Within r2SCAN meta-GGA, vacancy-mediated migration of Zn in hexagonal NbSi2 (P6222, #180) (substitutional on the Si site, paired with V_Si) is found to have a Bader charge of Zn (in the lowest state) of -0.06 e, a magnetic moment of Zn (in the lowest state) of 0 μB, a relaxation volume (in the lowest state) of 1.6 Å³, a shortest Zn-Si distance (in the lowest state) of 2.51 Å and a shortest Zn-Nb distance (in the lowest state) of 2.68 Å.